Calculated properties

Formula & System & Functional & Remark & log10 of the Mo(110)/Si$_3$N$_4$ uptake rate ratio at 150 °C & log10 of the Mo(110)/Si$_3$N$_4$ uptake rate ratio at 250 °C & log10 of the Mo(110)/Si$_3$N$_4$ uptake rate ratio at 350 °C \\
\hline
bare Mo(110) versus amorphous Si3N4 with 4.3 NH2 and 4.3 NH per nm² & initial uptake of Mo(CO)6 after the inhibitor pyridine (100 Pa; a full layer wherever it stays), precursor at 10 Pa & transition-state theory on rev-vdW-DF2//r2SCAN+rVV10 (no better than guessing on published processes) & this method missed its lab check on sticking probabilities; first steps on ideal surfaces, not a film's selectivity; one patch of a glass that a learned potential made; the slab has a lower form; this approach missed its lab check on selectivity; uptake on Mo(110) is rough & -30.3 & -25.1 & -21.6 \\